At the PBE level, In incorporated on the Si sublattice in a sheet of silicon(IV) sulfide (SiS2) (1-in-8 replacement) (remark: doubtful) shows an E_vac − E_F of 6.52 eV.
According to PBE, the (110) surface of TiNbSi4 in F222 (4.1 Å film) has an E_vac − E_F of 4.19 eV.
At the PBE level, the (100) surface plane of lanthanum copper antimonide LaCuSb2 in P4/nmm (8.8 Å thick) shows an E_vac − E_F of 3.72 eV.
According to rev-vdW-DF2, a two-dimensional crystal of TaInPI in P3m1 (1L) (remark: doubtful) has an E_vac − E_F of 3.52 eV.
At the PBE level, the (100) surface of ScAg2 in I4/mmm (5.4 Å film) shows an E_vac − E_F of 3.76 eV.
According to PBEsol, a two-dimensional crystal of Sc2InAl3S3Te6 (remark: doubtful) has an E_vac − E_F of 5.18 eV.
At the PBE level, the (110) surface plane of face-centered cubic metallic lithium (6.1 Å thick) shows an E_vac − E_F of 2.35 eV. In experiments on Li (phase not stated), the work function is 2.9 eV (polycrystal, not well substantiated, field emission).
At the PBEsol level, the (100) surface plane of dinickel boride (Ni2B) in I4/mcm (7.5 Å thick) shows an E_vac − E_F of 4.25 eV.
At the r2SCAN level, a two-dimensional crystal of ZrSnS2Se2 in Pm (1L) shows an E_vac − E_F of 6.07 eV.
At the PBEsol level, the (111) surface of Ru in Fm-3m (8.7 Å film) shows an E_vac − E_F of 5.08 eV. As measured, Ru (hcp, P63/mmc) has a work function of 4.7 eV.
According to PBEsol, the (010) surface of Ti2SiGe in P-6m2 (3.5 Å film) has an E_vac − E_F of 4.48 eV.
According to PBE, the (110) surface plane of intermetallic MnFeNi in I4mm (6.9 Å thick) (remark: not the ground state) has an E_vac − E_F of 4.33 eV.